First-principles data

Crystal, Case, Theory, Remark, "Energy difference from the polar Pca2_1 film, E − E_film(Pca2_1) [meV per formula unit]"
Ce-doped monoclinic Hf0.5Zr0.5O2 (P21/c) with 6.25% of cation sites substituted, "coherent with the (111) plane of the polar phase at +2% biaxial strain, in its own most stable orientation, one SQS supercell (Hf15Zr15Ce2O64)", LDA, not checked against measurements, -7.6
antipolar orthorhombic (Pbca) HfO2 with Al on 6.25% of the cation sites and compensating vacancies on 1.56% of the O sites, "clamped to the polar phase's (111) plane at +2% biaxial strain, in its own lowest orientation, one quasi-random Hf30Al2O63 cell", r²SCAN+rVV10, not checked against measurements, 10.0
monoclinic (P21/c) HfO2, "clamped to the polar phase's (001) plane at +3% biaxial strain, in its own lowest orientation", r²SCAN+rVV10, not checked against measurements, -113.6
"orthorhombic antipolar Hf0.5Zr0.5O2 (space group No. 61, Pbca) containing aluminum on 6.25% of its cation sites and charge-balancing oxygen vacancies on 1.56% of its O sites", "coherent with the (001) plane of the polar phase at -1% biaxial strain, in its own most stable orientation, one SQS supercell (Hf15Zr15Al2O63)", PBEsol, not checked against measurements, -5.2
"orthorhombic antipolar HfO2 (space group No. 61, Pbca) containing magnesium on 3.12% of its cation sites and charge-balancing oxygen vacancies on 1.56% of its O sites", "coherent with the (111) plane of the polar phase at +3% biaxial strain, in its own most stable orientation, one SQS supercell (Hf31MgO63)", PBEsol, not checked against measurements, 4.4
polar orthorhombic ZrO2 (space group 29) with cation-site Sr at 3.12% and compensating O vacancies on 1.56% of the O sublattice, "coherent with the (001) plane of the polar phase at +3% biaxial strain, in its own most stable orientation, one SQS supercell (Zr31SrO63)", HSE06 on r²SCAN+rVV10 geometries, not checked against measurements, -24.7
polar orthorhombic (Pca21) Hf0.5Zr0.5O2 with Y on 6.25% of the cation sites and compensating vacancies on 1.56% of the O sites, "clamped to the polar phase's (001) plane at -1% biaxial strain, in its own lowest orientation, one quasi-random Hf15Zr15Y2O63 cell", r²SCAN, not checked against measurements, 0.0
tetragonal (P42/nmc) ZrO2 with Ce on 6.25% of the cation sites, "clamped to the polar phase's (001) plane at +1% biaxial strain, in its own lowest orientation, one quasi-random Zr30Ce2O64 cell", LDA, the same calculation in r2SCAN+rVV10 missed its lab check, 20.8
monoclinic (P21/c) Hf0.5Zr0.5O2 with Ga on 6.25% of the cation sites and compensating vacancies on 1.56% of the O sites, "clamped to the polar phase's (001) plane at 0% biaxial strain, in its own lowest orientation, one quasi-random Hf15Zr15Ga2O63 cell", r²SCAN+rVV10, not checked against measurements, -25.2
"calcium-doped ZrO2, monoclinic P21/c polymorph, 3.12% cation-site substitution, 1.56% of O sites vacant as compensation", "coherent with the (111) plane of the polar phase at +1% biaxial strain, in its own most stable orientation, one SQS supercell (Zr31CaO63)", LDA, not checked against measurements, 24.0
monoclinic (P21/c) Hf0.5Zr0.5O2 with Ge on 6.25% of the cation sites, "clamped to the polar phase's (001) plane at +2% biaxial strain, in its own lowest orientation, one quasi-random Hf15Zr15Ge2O64 cell", PBEsol, not checked against measurements, -76.9
"Ti-substituted Pbca Hf0.5Zr0.5O2 (antipolar orthorhombic), Ti/(all cations) = 6.25%", "coherent with the (111) plane of the polar phase at +2% biaxial strain, in its own most stable orientation, one SQS supercell (Hf15Zr15Ti2O64)", LDA, not checked against measurements, -0.6